DFT results

When the (010) surface of Pd3Pb3Bi4 (Cmcm) is calculated with r2SCAN+rVV10, the surface energy per unit area is 0.7 J/m^2. When yttrium silver fluoride (Y₄Ag₃F₁₈) (I4̄3m, no. 217) is calculated with DFT-r2SCAN (remark: the magnetic order is undecided), the maximum local magnetic moment is 0.58 Bohr magnetons, the net magnetization is 0.04 T and the energy of the lowest non-ferromagnetic order relative to the ferromagnetic state is -2 meV per magnetic atom. We ran DFT-r2SCAN on potassium titanium oxide (KTi₅O₈) (Cm, no. 8) and found that its formation energy is -3.0 eV per atom. When lead beryllium oxide (PbBe₃O₄) (P6̄2c, no. 190) is calculated with DFT-HSE06, the calculated E_g (direct) is 4.48 eV, the calculated band gap with SOC is 3.86 eV, the ρ_calc is 6.00 g/cm^3 and the energy relative to competing phases is 123 meV per atom. When AlSi6C6NH (P-3m1) (orbitals: Al C H N Si) is calculated with r2SCAN+rVV10, the calculated difference between the minimum direct gap and the fundamental band gap of the freestanding monolayer is 0.00 eV, the monolayer ionization potential is 1.25 eV, the vacuum-level shift from one side of a freestanding layer to the other is 0.00 eV, the calculated bulk-to-monolayer band-gap widening is -0.13 eV and the net magnetic moment per unit area of a freestanding monolayer is 0 μB per nm². When Ni3Sb (Pmmn) is calculated with DFT-r2SCAN, the ρ_calc is 9.87 g/cm^3, the energy relative to competing phases is 27 meV per atom, the E_coh per atom is 4.23 eV per atom and the Fermi-level density of states is 0.70 per eV per atom. We ran r2SCAN+rVV10 on strontium bismuth iodide (Sr₂BiI) (Fd3̄m, no. 227) and found that its ρ_calc is 5.25 g/cm^3 and its E_coh per atom is 3.44 eV per atom. We ran DFT-r2SCAN on strontium molybdenum nitride (SrMoN₂) (P6₃/mmc, no. 194) and found that its shear modulus G is 138 GPa and its modulus of elasticity in tension is 341 GPa. When Th3P4-type Ti₃N₄ (ion: Cu, by: interstitial, directions: 1) is calculated with HSE06 (on a learned potential's structures, which DFT didn't relax again where its forces were small, with any size correction from that potential's own relaxations, and in HSE06's lattice) (remark: here with no correction for the supercell's size), the HSE06 migration barrier of interstitial Cu along the lowest-energy path is 0.89 eV. We ran r2SCAN+rVV10 on the (110) surface of B4As3P (Pmn21) and found that its surface energy per unit area is 1.6 J/m^2. When hafnium tantalum carbide (Hf₃TaC₄) (Pm3̄m, no. 221) is calculated with DFT-r2SCAN, the total magnetic moment per atom is 0.0 μB/atom. When NaIn₃P₂Te₂ (P4̄m2, no. 115) (face: (0 0 1)) is calculated with r2SCAN, with faces that a learned potential relaxed and DFT didn't, the E_f (5 nm NP, from slabs relaxed by MLIP, not DFT) is -0.408 eV per atom. When ScTiAsP (P4/nmm) is calculated with r2SCAN+rVV10, the ρ_calc is 4.64 g/cm^3, the energy relative to competing phases is 115 meV per atom, the E_coh per atom is 5.29 eV per atom and the Fermi-level density of states is 0.45 per eV per atom. When YBi₂O₄Cl (P4/mmm, no. 123) is calculated with r2SCAN+rVV10, the total magnetic moment per atom is 0.0 μB/atom. When KCu₃Ni₃Sc(P₂O₇)₄ (P2, no. 3) is calculated with r2SCAN+U, the ρ_calc is 3.91 g/cm^3 and the energy relative to competing phases is 50 meV per atom. When BaNdCdPSe₂ (Cmcm, no. 63) is calculated with DFT-r2SCAN, the bulk modulus K is 44 GPa.